crystal & theory & remark & log10 of the first-order rate coefficient at the high-pressure limit, in s⁻¹, at 200 °C & log10 of the first-order rate coefficient at the high-pressure limit, in s⁻¹, at 300 °C & log10 of the first-order rate coefficient at the high-pressure limit, in s⁻¹, at 400 °C \\
\hline
gas-phase reaction Ti(iBu)4 → TiH(iBu)3 + Me2C=CH2 & transition-state theory on PBE0-D3(BJ)//ωB97M-V & not checked against measurements; the saddle lies below the separated products & -0.8 & 1.5 & 3.2 \\
gas-phase reaction Sc(OtBu)3 → Sc(OH)(OtBu)2 + Me2C=CH2 & transition-state theory on PBE0-D3(BJ) & not checked against measurements & -16.4 & -11.4 & -7.8 \\